First-principles data

formula; space group; case; functional; result
tetragonal SnZr3Ba4O12; P4/mmm; +2% biaxial strain parallel to (001), zero out-of-plane strain; r²SCAN; lowest optical phonon at the zone centre (negative if imaginary) 56.14 cm⁻¹
tetragonal Ni4CoFe3Mn2; P4mm; -; GGA-PBE; magnetic moment 1.3 μB per atom
tetragonal CuLiS; P42/mmc; -; GGA-PBEsol; energy relative to the F-43m order 22.27 meV/atom
tetragonal ZnLiNaS2; I-4m2; -; WC; volume 19 Å³ per atom
trigonal TiO2; P3221; -0.8% isotropic strain within the (0001) plane; PW91; "energy relative to the unstrained cell 0.471 meV/atom; mean in-plane stress, positive in tension -0.477 GPa"
rhombohedral Pb2CGe; R3m; -; WC; "density of states within about 0.2 eV of the Fermi level 0.242 states/eV per atom; mean Fermi velocity 5.820 10⁵ m/s"
cubic Cd3Li; Pm-3m; -; GGA-PBEsol; bulk modulus 49 GPa
orthorhombic NiLiP; Pnma; -; GGA-PBE; volume 13 Å³ per atom